Within r²SCAN on HSE06 geometries, a B–Si defect pair (B$_{N}$–Si$_{B}$) in hexagonal boron nitride (at the measured lattice, charge 0, spin 1/2, about Cs symmetry, nucleus: N with 2 B at 1.43 to 1.45 Å and 1 Si at 1.66 Å, 3.01 Å from the atom with the most spin, mean of 2 alike) (remark: in a test radical the isotropic part was over 25% off the all-electron value) is found to have an isotropic ¹⁴N hfcc of 1.04 MHz and a ¹⁴N dipolar HFCC A$_{dip}$ (A∥ = A$_{iso}$ + 2A_dip) of 0.87 MHz.
Within DD-PBE0 on HSE06 geometries, P on N's site next to P on N's site in wurtzite GaN in P63mc (charge +1, spin 1/2, about Cs symmetry, nucleus: N with 4 Ga at 1.92 to 1.96 Å, 3.3 Å from the atom with the most spin, mean of 2 alike) (remark: this charge is never the stable one) is found to have an isotropic ¹⁴N hfcc of 7.68 MHz, a ¹⁴N dipolar HFCC A$_{dip}$ (A∥ = A$_{iso}$ + 2A_dip) of 3.09 MHz, a ¹⁴N nuclear quadrupole coupling constant of 0.25 MHz and a net spin within the atom's Voronoi cell of 0.059 electrons.
Within DFT-HSE06, a Sc–H defect pair (Sc$_{Al}$–H$_{i}$) in w-aluminium nitride (charge 0, spin 1/2, about Cs symmetry, nucleus: N with 4 Al at 1.88 to 1.91 Å, 2.33 Å from the atom with the most spin) (remark: this charge is never the stable one) is found to have an isotropic ¹⁴N hfcc of 7.55 MHz, a ¹⁴N dipolar HFCC A$_{dip}$ (A∥ = A$_{iso}$ + 2A_dip) of 3.05 MHz, a ¹⁴N nuclear quadrupole coupling constant of 0.07 MHz, a net spin within the atom's Voronoi cell of 0.054 electrons, a PAW-sphere s spin population of the atom of 0.003 electrons and a p-projected spin magnetization within the atom's PAW sphere of 0.038 electrons.
Within r²SCAN on HSE06 geometries, a Mg–P defect pair (Mg$_{Si}$–P$_{Si}$) in β-trisilicon tetranitride (charge +1, spin 1, about C1 symmetry, nucleus: N with 2 Si at 1.74 Å and 1 Mg at 1.98 Å, with the most spin) (remark: in a test radical the isotropic part was over 25% off the all-electron value) is found to have an isotropic ¹⁴N hfcc of 21.3 MHz and a ¹⁴N dipolar HFCC A$_{dip}$ (A∥ = A$_{iso}$ + 2A_dip) of 17.0 MHz.